First-principles data

According to LDA, Ta3MoW4 (Cmmm, orthorhombic) has a density of states within about 0.2 eV of the Fermi level of 0.482 states/eV per atom.